First-principles data

| Compound | System | Functional | Bader charge on the reacting Ti atom in the transition state [e] | Bader charge on the reacting Ru atom in the transition state [e] | Bader charge on the reacting O atom in the transition state [e] |
|---|---|---|---|---|---|
| bare TiN(100) | reaction RuO4 → RuO3* + O* at a full inhibitor layer of HCOOH (bound by HCOOH → CHO2* + ½ H2; 5.6 per nm²), less one molecule per cell,, 1.78 nm² cell | r²SCAN+rVV10 | 2.04 | 1.68 | -0.93 |